DFT results

[r2SCAN] Mn5Rh (Cmmm), face: (1 3 1): (131) surface energy (lowest-energy termination) = 1.70 J/m^2, Φ_(131) (most stable termination) = 4.60 eV
[r2SCAN] YZrGa3 (Cmcm), face: (1 3 1): (131) surface energy (lowest-energy termination) = 1.26 J/m^2